First-principles data

1. alpha-quartz silicon dioxide (No. 154), interstitial iron diffusion, path: the lowest for long-range travel along one line, charge +1: DFT (PBEsol) (remark: not checked against measurements) migration energy 0.14 eV, migration volume (positive if pressure raises the barrier) -4.5 Å^3
2. formation of HI* and OH* from H$_2$O* and I* on the Si-terminated (011) facet of PtSi (unit cell with b < a < c): optB88-vdW//rev-vdW-DF2 (remark: not checked against measurements) reaction energy with each species adsorbed separately 0.29 eV
3. amorphous In-Ga-Zn-O (In:Ga:Zn = 1:3:6), O atom (bonded to 1 In, 1 Ga and 2 Zn; 2.89 Å from the defect) at an O vacancy holding two H (charge +2; as one H on metal and a hydroxyl; the missing O was bonded to 1 Ga and 3 Zn; nearest metals Ga at 1.8 Å, Zn at 2.1 Å, Zn at 2.3 Å, Zn at 2.8 Å and Zn at 3.3 Å): DFT (r2SCAN) (remark: not checked against measurements; a learned potential made the glass; the structure isn't a minimum in HSE06; without the cell's charged background, about 0.2 eV higher per unit of positive charge; with the core hole its sign may differ) O 1s binding energy shift in the initial-state approximation, relative to the O mean in the pristine film 0.42 eV, defect-induced initial-state shift in the O 1s binding energy of the same atom 0.13 eV
4. Ga impurity at the Σ9 (221)[1$\bar{1}$0] symmetric tilt grain boundary in face-centered cubic Al, solute coverage of one atom per 0.96 nm²: DFT (r2SCAN) (remark: not checked against measurements) surface segregation energy from a substitutional site in bulk Al, solute at its most stable site on either fracture surface (negative if bound) -0.42 eV
5. rhombohedral antimony(III) telluride, Ta$_\text{i}$ defect: r2SCAN+rVV10 nearest-neighbour Ta–Te distance, charge state +3 2.66 Å, nearest-neighbour Ta–Te distance, charge state +2 2.72 Å, nearest-neighbour Ta–Sb distance, charge state 0 2.71 Å, nearest-neighbour Ta–Te distance, charge state -1 2.67 Å
6. clean Ge(100)-p(2×2) surface with asymmetric dimers, Cl atom (bonded to Hf; one of 3 alike) of intact adsorbed HfCl4, surface coverage 0.78 nm⁻²: HSE06 ΔSCF on r2SCAN+rVV10 geometries (remark: not checked against measurements) chemical shift ΔE$_b$ of the chlorine 2p3/2 binding energy relative to chlorine bonded to hafnium in HfCl$_4$ vapour -2.86 eV
7. amorphous In-Ga-Zn-O (In:Ga:Zn = 2:1:2), O atom (bonded to 1 In, 1 Ga and 2 Zn; to 1 In, 1 Ga and 1 Zn without the defect; 3.69 Å from the defect) at interstitial H (charge -1; as a hydroxyl; nearest metals Ga at 2.3 Å, In at 2.4 Å, In at 2.6 Å, Zn at 2.7 Å and In at 2.9 Å): DFT (r2SCAN) (remark: not checked against measurements; a learned potential made the glass; metals trap two of the electrons, and in HSE06 such forms are almost never as stable as charge +1; without the cell's charged background, about 0.2 eV higher per unit of positive charge; with the core hole its sign may differ) O 1s binding energy shift in the initial-state approximation, relative to the O mean in the pristine film -0.27 eV, defect-induced initial-state shift in the O 1s binding energy of the same atom -0.30 eV
8. BaCu (No. 194), at the r2SCAN equilibrium geometry: DFT (PBEsol) (remark: without dispersion, so weakly bound layers or chains may lie too far apart) ρ₀λ product along a (constant mean free path approximation) 31.1 ×10⁻¹⁶ Ω m², (ρ₀λ)_c, constant mean free path 35.4 ×10⁻¹⁶ Ω m², resistivity × mean free path (constant MFP, based on direction-averaged conductivity) 32.4 ×10⁻¹⁶ Ω m²
9. the gas-phase reaction TiCp2(OiPr)2 → TiCp2(OiPr) + OiPr: PBE0-D3(BJ) d$_{reactant}$(Ti-O), leaving ligand 1.844 Å, total Wiberg-Mayer bond order to the dissociating ligand 0.90, relaxed force constant of the breaking bond 232 N/m, Q$_{Bader}$(L), L = leaving ligand, reactant geometry -0.60 e, bond snapping energy (electronic, unrelaxed fragments) 348 kJ/mol
10. amorphous In-Ga-Zn-O (In:Ga:Zn = 2:3:1), O atom (bonded to 3 Ga; 2.93 Å from the defect) at interstitial H (charge -1; as H on metal; nearest metals Ga at 1.8 Å, In at 2.0 Å, Ga at 2.8 Å, Ga at 3.0 Å and Ga at 3.2 Å): HSE06 on r2SCAN geometries (remark: such values missed their lab check; a learned potential made the glass; usually not the lowest form at this charge) ¹⁷O quadrupole coupling C_Q (eQV_zz/h) 6.34 MHz
11. antipolar orthorhombic (Pbca) HfO2 with Zr on 25% of the cation sites, stress-free, one quasi-random Hf24Zr8O64 cell: r2SCAN+rVV10 Bader charge of Zr (average) 2.69 e, Bader charge of Hf (average) 2.73 e, Bader charge of O (average) -1.36 e
12. a-In-Ga-Zn-O (In:Ga:Zn = 1:4:1) containing an H_i defect, 3 sites averaged, 1 In around the site: hybrid DFT (HSE06) (remark: a learned potential made the glass; probably too shallow; leaves out levels buried in the valence band) occupied KS level of H measured from the conduction-band minimum, q = -1 -2.27 eV
13. amorphous InGaZnO4 of low density (5.24 g/cm³), mean spectrum of 8 random O atoms, defect-free, quenched sample 3, 1 eV broadening, energy scale calibrated to ZnO's measured peak: LAK with a full core hole on r2SCAN geometries (remark: such values missed their lab check; a learned potential made the glass) E$_{onset}$ (O K-edge, σ = 0.25 Mb) 531.91 eV, O K-edge XAS centroid (528–548 eV) 538.44 eV, O K-edge XAS peak position (1st of 2 peaks) 533.8 eV, energy of the 2nd of 2 maxima in the oxygen K-edge X-ray absorption spectrum 535.9 eV
14. oxygen vacancy (V_O) close to the interface between amorphous HfO$_2$ and amorphous Al$_2$O$_3$, 0.9 Å into the amorphous Al2O3 from interface 1, total charge +2, reaction: H in the O vacancy + H on a nearby anion → the vacancy + H2: r2SCAN + harmonic transition-state theory (remark: one path at one site in one model; the reactants have a lower arrangement; only H's modes are counted, with one too many at the saddle; no tunnelling; not checked against measurements) forward H/D kinetic isotope effect at 125 °C 1.0, forward H/D kinetic isotope effect at 400 °C 1.0
15. CH4 adsorbed on Cu(111): RPBE//rev-vdW-DF2 (remark: the same calculation in rev-vdW-DF2 missed its lab check) E$_{ads}$ (negative if bound) 0.09 eV
16. gas-phase dissociative electron attachment e⁻ + WO2(NEtMe)2 → WO2(NEtMe)⁻ + NEtMe: PBE0-D3(BJ)//ωB97X-D3(BJ) (remark: not checked against measurements) minimum energy thermochemically required for the reaction at 0 K 2.15 eV
17. amorphous Al$_2$O$_3$ with 7.2 OH per 100 Å² of surface, reaction O-[C4H12NSi]* + MoCp2H2 → O-MoH(C5H5)2* + [C4H12NSi]H (MoCp2H2 = bis(cyclopentadienyl)dihydridomolybdenum) at a full inhibitor layer of bis(dimethylamino)dimethylsilane (bound by SiMe2(NMe2)2 + H* → SiC4H12N* + C2H7N; 1.8 per nm²), 1.11 nm² supercell: optB88-vdW//r2SCAN+rVV10 (remark: not checked against measurements; one patch of a glass that a learned potential made; the slab has a lower form) ΔE$_r$ for forming the adsorbed products from the non-interacting reactants 1.06 eV
18. atomic P overlayer on the Co-Si co-terminated (110) face of CoSi$_2$, surface cell area 1.21 nm²: rev-vdW-DF2 (remark: not checked against measurements; lies above a mixture of thinner and denser layers in rev-vdW-DF2) mean energy of formation per adsorbate from PH$_3$(g) and H$_2$(g) at 7.4 per nm² -0.84 eV
19. gas-phase reaction AlCl2(NHiPr) → AlCl2 + NHiPr: PBE0-D3(BJ) (remark: not checked against measurements) bond dissociation energy at 298 K (as an enthalpy) 400.6 kJ/mol, entropy change of the reaction at 298 K and 1 bar 192 J/(mol K)
20. monoclinic hafnia, As$_\text{O}$ defect, threefold O site, charge -1, As relaxed off the site, no free-carrier scattering, 1e20 defects/cm³, 300 K, relaxation-time approximation: r2SCAN + T-matrix and Boltzmann transport (remark: this method missed its lab check on dopants that give free carriers; the defect's scattering is probably a little low; the host's anharmonic force constants fit less well than usual) frequency below which phonons contribute 50% of κ$_L$ 2.0 THz, phonon MFP at 50% thermal conductivity accumulation 31 nm
21. Sn-O bond breaking by HF$_2$⁻(aq) in SnO$_2$ modeled as a Sn(OH)$_3$-OSn(OH)$_3$ cluster, 3 additional explicit water molecules, 1 M etchant, pathway in which the metal first binds the incoming group: LC-ωPBE-D3(BJ)/SMD//B3LYP-D4 (remark: this method missed its lab check; includes the metal's uptake of water; the metal may hold too few waters; forms with a further bridge, which can be much lower, were left out) free energy of the product complex with respect to the isolated reactants at 25 °C -95.5 kJ/mol
22. m-phase HfO$_2$ (P21/c) with a titanium content of 9.38% of all cations, relaxed lattice parameters and positions (zero stress), one Hf$_{29}$Ti$_3$O$_{64}$ SQS, no configurational averaging: DFT (r2SCAN) (remark: not checked against measurements) minimum pseudocubic lattice parameter 5.087 Å, intermediate pseudocubic lattice constant 5.154 Å, long-axis lattice parameter of the pseudocubic cell 5.284 Å
23. clean RuAl(110), surface Ru atom (bonded to 6 Al and 4 Ru, and to Cl of the adsorbate; 0.1 Å above the adsorbate-free surface's top heavy atom; one of 2 alike) beside intact adsorbed SOCl2, surface coverage 1.00 nm⁻²: r2SCAN+rVV10 (remark: partly dissociated, with a bond stretched by over 18%; at best metastable, as a reacted form is lower) shortest Ru-Al bond distance 2.53 Å, largest bonded Ru–Al distance 2.64 Å, smallest bond length d(Ru–Ru) 2.92 Å, length of the longest ruthenium–ruthenium bond 3.11 Å, d(Ru–Cl_ads) 2.39 Å
24. baddeleyite (zirconium dioxide), V$_\text{Zr}$-V$_\text{O}$, charge -3, spin 1/2, on the O site with 3 Zr at a mean 2.09 Å, about C1 symmetry, nucleus: O with 4 Zr at 2.12 to 2.28 Å, 4.93 Å from the atom with the most spin: hybrid DFT (HSE06) isotropic ¹⁷O hyperfine constant A$_{iso}$ -5.86 MHz, anisotropic part b of the ¹⁷O hyperfine interaction (A∥ = a$_{iso}$ + 2b) -1.08 MHz, Voronoi spin population of the atom 0.009 electrons, s-orbital spin population in the atom's PAW sphere 0.001 electrons, N$_p$↑ − N$_p$↓ in the atom's PAW sphere 0.003 electrons
25. 2H-tungsten diselenide (No. 194), Sn$_\text{Se}$ defect: r2SCAN+rVV10 net atomic charge of Sn from Bader analysis, defect charge state +1 0.56 e, net atomic charge of Sn from Bader analysis, defect charge state -1 0.26 e, net atomic charge of Sn from Bader analysis, defect charge state -2 0.14 e
26. the gas-phase dissociative ionization e⁻ + MoCl(NH2) → Mo(NH2) + Cl⁺ + 2 e⁻: ωB97M-V//ωB97X-D3(BJ) (remark: not checked against measurements; a structure keeps a stray imaginary mode) minimum energy thermochemically required for the reaction at 0 K 17.44 eV
27. cubic boron arsenide, Al$_\text{i}$ defect, each chemical potential set to the energy per atom of the pure element: r2SCAN with HSE06 band edges (remark: a lower state may be missing; not checked against measurements) defect formation energy E^f for a mid-gap Fermi level 6.61 eV, most stable charge state with the Fermi level at midgap 2 e
28. short-circuited Ru/wz-Al$_{0.86}$Sc$_{0.14}$N/Ru heterostructure with all layers (0001)-oriented, 8 cation monolayers, zigzag-chain minority-cation order, hcp Ru epitaxially strained to the film, abrupt interfaces, single-domain state: HSE06 band edges on the r2SCAN+rVV10 line-up (remark: this method missed its lab check) φ$_{Bn}$ at the interface where P points from the electrode into the film 2.23 eV, φ$_{Bn}$ at the interface where P points from the film into the electrode 2.55 eV, hole SBH at the interface on the tail side of the polarization vector 2.60 eV, depth of the valence-band maximum below the electrode Fermi level (P toward the interface) 2.28 eV
29. CF$_3$⁺ formation by elimination of neutral CF$_3$CHOH from gas-phase (CF$_3$)$_2$CHOH⁺, parent molecule: hexafluoroisopropanol: ωB97M-V//ωB97X-D3(BJ) (remark: not checked against measurements) energy change on dissociation at 0 K 1.43 eV
30. amorphous In-Ga-Zn-O (In:Ga:Zn = 1:1:2), O atom (bonded to 2 In, 1 Ga and 1 Zn; 2.78 Å from the defect) at an O vacancy holding one H (charge +1; as H on metal; the missing O was bonded to 1 In, 1 Ga and 2 Zn; nearest metals Zn at 1.6 Å, In at 2.0 Å, Ga at 2.5 Å, Zn at 3.1 Å and Zn at 3.3 Å): HSE06 on r2SCAN geometries (remark: such values missed their lab check; a learned potential made the glass; includes a lasting rearrangement of the glass) ¹⁷O quadrupole coupling C_Q (eQV_zz/h) 3.90 MHz
31. SiH$_3$I* dissociation to SiH$_2$I* + H* on Ni-terminated δ-Ni$_2$Si(100) (cell axes ordered b < a < c): rev-vdW-DF2 (remark: it probably has a faster way to split) TS Si···H distance (bond cleavage) 2.00 Å, transition-state imaginary-mode wavenumber with immobile slab atoms, sign dropped 351 cm^-1, Bader charge on the adsorbate in the transition state (net) 0.03 e, ΔE$_{ZPE}$‡ for the forward reaction -0.03 eV
32. single Ir atom adsorbed on Rh(111) at a biaxial strain of −1.5%: transition-state theory on RPBE with PBEsol's prefactor (remark: not checked against measurements; functionals disagree on its spin) hopping rate per path in the easiest direction at 25 °C 9.8e+08 s⁻¹, hopping rate per path in the easiest direction at 100 °C 4.4e+09 s⁻¹, hopping rate per path in the easiest direction at 250 °C 2.5e+10 s⁻¹, hopping rate per path in the easiest direction at 400 °C 6.4e+10 s⁻¹